Formula	Theory	Remark	Conduction offset (film less substrate) [eV]	experiment
cubic InAs(110)/cubic InP(110) interface	DFT-HSE06	this method missed its lab check	-0.67	the interface of InP with InAs: conduction band offset 0.5 eV (InP's edge is the higher)
cubic GaSb(110)/cubic CdSe(110) interface	r²SCAN+rVV10 with dielectric-dependent hybrid r²SCAN band edges	this method missed its lab check	0.45	-
zinc-blende BeTe(110)/cubic InP(110) interface	DFT-HSE06	this method missed its lab check	1.13	-
cubic GaSb(100)/zinc-blende ZnTe(100) interface, fit 2	DFT-HSE06	this method missed its lab check	-0.88	the interface of GaSb with ZnTe: conduction band offset 1.25 eV (ZnTe's edge is the higher, (110) face, crystalline ZnTe on GaSb(110), photoemission)